SmTc2Ge2 in I4/mmm was studied in r²SCAN, where its formation energy equals -0.48 eV per atom.

monoclinic Zn$_2$Sn$_5$P$_4$Cl$_4$ in P2/m was studied in r²SCAN, where its total magnetic moment per atom equals 0.00 μB per atom.

Within r²SCAN, orthorhombic Ba$_2$LaInO$_5$ in Pna2$_1$ is found to have a total magnetic moment per atom of 0.00 μB per atom.

monoclinic TiNbSbO$_6$ in Cc was studied in r2SCAN with independent particles and HSE06's gap, at 589 nm, where its Δn at 589 nm (for hν < direct E$_g$) equals 0.094 and its n at 589 nm (for ħω < direct E$_g$) equals 2.44.

Within HSE06, monoclinic CsGaCr$_2$O$_8$ in C2/m is found to have a calculated minimum direct band gap of 3.95 eV.

Within HSE06, ZrTi2O6 in P-31m is found to have a calculated minimum direct band gap of 4.51 eV.

Within r2SCAN, of the electrons alone, at long wavelengths, rhombohedral rubidium hexafluoroantimonate in R$\bar{3}$ is found to have an index of refraction of 1.418 and a birefringence Δn of 0.012.

Within r²SCAN, cubic NaMgSb in F$\bar{4}$3m is found to have a theoretical density of 3.36 g/cc, an energy relative to competing phases of 68 meV per atom and a cohesive energy E$_c$ of 2.37 eV per atom.

Within r²SCAN, monoclinic MgZn(O$_2$)$_2$ in P2/m is found to have a theoretical density of 4.39 g/cc, an energy relative to competing phases of 189 meV per atom and a cohesive energy E$_c$ of 3.78 eV per atom.

Within r2SCAN+rVV10, hexagonal KAgTe in P6$_3$/mmc is found to have a calculated energy band gap of 0.98 eV.

Within r²SCAN, tetragonal sodium permanganate in I4$_1$/a is found to have a formation energy of -1.47 eV per atom.

triclinic SrS$_4$O$_{13}$ in P1 was studied in r2SCAN+rVV10, where its formation energy equals -1.61 eV per atom.